When the point defect Au_i in cadmoselite (CdSe) is calculated with DD-RSH-CAM + a hydrogenic model with r2SCAN's band mass (remark: a lower state may be missing; spin-orbit coupling matters here, and is left out; less sure for a partly filled d or f shell; this method missed its lab check), the transition level above valence band (+1/0) is 2.09 eV and the transition level below conduction band (+1/0) is 0.02 eV.
When Zn on Ga's site next to interstitial Li in beta-Ga2O3 (C2/m) (charge +1, spin 1/2, on the Ga site with 4 O at a mean 1.84 Å, about C1 symmetry, nucleus: Ga with 6 O at 1.92 to 2.08 Å, 2.01 Å from the atom with the most spin) is calculated with DFT-HSE06, the quadrupole coupling eQVzz/h of ⁶⁹Ga is 11.4 MHz, the field-gradient asymmetry η is 0.55, the net spin on the atom (in its Voronoi cell) is -0.005 electrons, the net s spin on the atom (in its PAW sphere) is -0.003 electrons, the net p spin on the atom (in its PAW sphere) is -0.005 electrons and the net d spin on the atom (in its PAW sphere) is 0.001 electrons.
When Ca on Hf's site next to W on Hf's site in monoclinic HfO2 (P21/c) (charge -1, spin 1/2, about C1 symmetry, nucleus: O with 1 W at 1.91 Å, 1 Hf at 2.03 Å and 1 Ca at 2.22 Å, 1.91 Å from the atom with the most spin) is calculated with r2SCAN on HSE06 geometries (remark: the sign means little, as η is near 1), the quadrupole coupling eQVzz/h of ¹⁷O is 3.03 MHz.
When the reaction (CH3)2NNH2* → N(CH3)2* + NH2* on Ru(0001) precovered with 4.9 C2H5 per nm² (1.02 nm² cell) is calculated with harmonic transition-state theory on RPBE//rev-vdW-DF2 (remark: the layer has a lower arrangement that the search missed; the barrier may be too high, as the path starts above the reactants' lowest state; the search may have missed a lower arrangement of the layer; any barrier to entering the layer is left out; may be too fast, as any rise to the separated fragments isn't counted), the log10 of the reaction probability per collision from the gas (300 °C, if the layer doesn't block it) is -19.6.